2H-aluminum nitride, vacancy on the N sublattice, charge 0, spin 1/2, about Cs symmetry, nucleus: Al with 4 N at 1.88 to 1.89 Å, 3.05 Å from the atom with the most spin
functional: r2SCAN on HSE06 geometries
²⁷Al CQ: 1.61 MHz
site spin magnetisation (Voronoi-cell integration): 0.009 electrons

corundum (alumina), C-on-O substitution, charge +1, spin 1/2, about C1 symmetry, nucleus: Al with 6 O at 1.83 to 1.97 Å, 2.92 Å from the atom with the most spin
functional: HSE06
remark: this charge is never the stable one
²⁷Al CQ: 4.99 MHz
EFG asymmetry (Vxx − Vyy)/Vzz: 0.71
site spin magnetisation (Voronoi-cell integration): 0.005 electrons
net s-electron spin within the atom's projector augmented-wave sphere: 0.002 electrons
atomic p spin population ρp (PAW sphere): 0.003 electrons
d-orbital spin population in the atom's PAW sphere: 0.001 electrons

monoclinic HfO2 [P21/c], Al on Hf's site next to a vacancy of O, charge 0, spin 1/2, on the O site with 3 Hf at a mean 2.08 Å, about C1 symmetry, nucleus: Al with 5 O at 1.84 to 2.05 Å, part of the defect, 4.31 Å from the atom with the most spin
functional: DD-PBE0 on HSE06 geometries
²⁷Al CQ: 8.81 MHz
site spin magnetisation (Voronoi-cell integration): 0.067 electrons

alpha-quartz SiO2 [P3221], Al on Si's site next to interstitial F, charge +1, spin 1/2, about C1 symmetry, nucleus: Al with 4 O at 1.66 to 1.86 Å, part of the defect, 1.74 Å from the atom with the most spin
functional: r2SCAN on HSE06 geometries
remark: a lower, rearranged state exists; HSE06, which gave the structure, may spread the hole too far
²⁷Al CQ: -17.6 MHz
site spin magnetisation (Voronoi-cell integration): -0.010 electrons

anatase titanium dioxide, Al-on-Ti substitution, charge 0, spin 1/2, about Cs symmetry, nucleus: Al with 6 O at 1.85 to 1.94 Å, part of the defect, 1.94 Å from the atom with the most spin
functional: PBEsol on HSE06 geometries
remark: a lower, rearranged state exists
²⁷Al CQ: 0.82 MHz
site spin magnetisation (Voronoi-cell integration): -0.006 electrons

diamond cubic Si [Fd-3m], Al on Si's site next to a vacancy of Si, charge -2, spin 1/2, about C2h symmetry, nucleus: Al with 6 Si at 2.70 to 2.74 Å, part of the defect, 2.73 Å from the atom with the most spin
functional: DD-PBE0 on HSE06 geometries
²⁷Al CQ: 2.05 MHz
site spin magnetisation (Voronoi-cell integration): 0.025 electrons

wurtzite GaN [P63mc], Al on Ga's site next to interstitial N, charge +1, spin 1, about Cs symmetry, nucleus: Al with 4 N at 1.85 to 1.90 Å, part of the defect, 2.69 Å from the atom with the most spin
functional: DD-PBE0 on HSE06 geometries
²⁷Al CQ: 13.4 MHz
site spin magnetisation (Voronoi-cell integration): 0.038 electrons